Calculated properties

r2SCAN meta-GGA predicts that the hexagonal LiC$_6$(10$\bar{1}$0) surface in P6/mmm (14.9 Å film) (remark: doubtful: it includes the strain energy of another functional's geometry) has a surface energy σ of 4.06 J/m². r2SCAN meta-GGA gives the dhcp Al(10$\bar{1}$0) surface (7.4 Å film) (remark: doubtful: it includes the strain energy of another functional's geometry) a surface energy σ of 0.92 J/m². Measurements on Al (fcc, Fm-3m) find a mean surface energy of 1.169 J/m² (polycrystal, ultrasonic measurement). SevenNet-l3i5 (machine-learned potential) predicts that the orthorhombic Ni$_3$Ta(100) surface (4.2 Å film) has a surface energy σ of 1.53 J/m². MACE-MPA-0 (machine-learned potential) gives the orthorhombic ReTaS$_2$Te$_2$(110) surface in Imm2 (15.3 Å film) a surface energy σ of 0.39 J/m². PET-OMAD-S (machine-learned potential) gives the orthorhombic Ru$_2$Si(001) surface in Pnma (11.1 Å film) a surface energy σ of 2.56 J/m². DFT-LDA gives the α-PbO2-type GeO$_2$(100) surface in Pbcn (6.5 Å film) (remark: doubtful: it includes the strain energy of another functional's geometry) a surface energy σ of 1.81 J/m². CHGNet 0.3.0 (machine-learned potential) gives the (100) surface of HfSnO4 in Cmmm (16.9 Å film) a surface energy σ of 0.86 J/m². SCAN predicts that the C54 TiSi$_2$(100) surface in Fddd (6.0 Å film) (remark: doubtful: it includes the strain energy of another functional's geometry) has a surface energy σ of 2.24 J/m². WC predicts that the (10-10) surface of CsZrBr3 in P63/mmc (13.8 Å film) (remark: doubtful: it includes the strain energy of another functional's geometry) has a surface energy σ of 0.11 J/m². r2SCAN meta-GGA gives the (10-10) surface of HfTiN2 in P-3m1 (7.9 Å film) (remark: doubtful: it includes the strain energy of another functional's geometry) a surface energy σ of 1.85 J/m². MACE-MPA-0 (machine-learned potential) predicts that the (010) surface of Ti2N2O in Cc (5.1 Å film) has a surface energy σ of 1.33 J/m². MACE-MPA-0 (machine-learned potential) gives the trigonal PbGeCSi(11$\bar{2}$0) surface in P3m1 (7.6 Å film) a surface energy σ of 0.69 J/m². optB88-vdW gives the (010) surface of MgZnO2 in Cm (6.6 Å film) (remark: doubtful: it includes the strain energy of another functional's geometry) a surface energy σ of 1.50 J/m². PET-MAD-S 1.6+D3(BJ) (machine-learned potential) predicts that the (11-20) surface of Mg2AsI in R3m (6.6 Å film) (remark: doubtful: the cell's symmetry or starting geometry may have kept it from a lower structure) has a surface energy σ of 0.51 J/m². DFT-LDA predicts that the monoclinic Al$_3$Ga$_2$P$_2$As$_3$(010) surface in Cm (4.0 Å film) (remark: doubtful: it includes the strain energy of another functional's geometry) has a surface energy σ of 0.80 J/m². PET-OMat-S (machine-learned potential) gives the (101) surface of tetragonal BaFe2As2 in I4/mmm (11.4 Å film) a surface energy σ of 0.82 J/m². DFT (PBE) predicts that the orthorhombic Sn$_2$ZnO$_5$(001) surface in Cmcm (5.1 Å film) (remark: doubtful: it includes the strain energy of another functional's geometry) has a surface energy σ of 1.58 J/m². DFT (PBE) predicts that the cubic GeSb(001) surface in Fm$\bar{3}$m (11.4 Å film) (remark: doubtful: it includes the strain energy of another functional's geometry) has a surface energy σ of 0.15 J/m². PET-OMAD-S (machine-learned potential) predicts that the (11-20) surface of HfMoN2 in P-6m2 (8.8 Å film) has a surface energy σ of 2.29 J/m². DFT (PBEsol) gives the trigonal MoTiN$_2$(10$\bar{1}$0) surface in P$\bar{3}$m1 (4.9 Å film) a surface energy σ of 2.12 J/m². PET-OMAD-S (machine-learned potential) predicts that the tetragonal ordered Zr$_{0.5}$Ti$_{0.5}$N(110) surface in P4/mmm (6.7 Å film) has a surface energy σ of 1.30 J/m². PBE+D3(BJ) gives the orthorhombic Al$_3$PAsSb(010) surface in Imm2 (4.1 Å film) (remark: doubtful: it includes the strain energy of another functional's geometry) a surface energy σ of 0.77 J/m². DFT (PBEsol) gives the rhombohedral NiCo(10$\bar{1}$0) surface in R$\bar{3}$m (4.9 Å film) a surface energy σ of 2.79 J/m². DFT (PBEsol) predicts that the (100) surface of TaNbO5 in Pmn21 (7.7 Å film) (remark: doubtful: it includes the strain energy of another functional's geometry) has a surface energy σ of 0.78 J/m².